r2SCAN+rVV10 on r2SCAN geometries run on Mo (molybdenum) (Im3̄m), cleavage along a (100) plane doped with Hf at Mo sites, 2.52 Hf per nm² or 1 per 4 primitive cells of the plane, neutral cell, cut between atomic planes 1.58 Å apart (remark: the same calculation in r2SCAN missed its lab check; r2SCAN probably overstates the clean faces' magnetism) finished: segregation energy per Hf atom from the bulk to the relaxed fracture surface (negative for an embrittler) = -0.67 eV, relative shift of the relaxed separation work from the pure-crystal value = -3.6 %